Calculated properties

formula & space group & system & theory & softest optical mode frequency at q = 0 (negative if unstable) [cm⁻¹] \\
\hline
MoZrSe4 & P-6m2 & - & rev-vdW-DF2 & 20.21 \\
CaCd2As2 & P-3m1 & -1.5% biaxial strain in the (0001) plane & MACE-MPA-0 (machine-learned potential) & 62.43 \\
Sr2LaNbO6 & Amm2 & - & MACE-MPA-0 (machine-learned potential) & -86.36 \\
GeSiO4 & Cmmm & +1% biaxial strain in the (001) plane & DFT-PBEsol & 178.7 \\